DFT results

With HSE06@PBE, we obtain for an ultrathin sheet of germanium monosulfide (strained +1.5% along both in-plane axes) (remark: doubtful: the step to a band edge, which was taken from another method's bands, may not hold here) a theoretical band gap of 2.63 eV.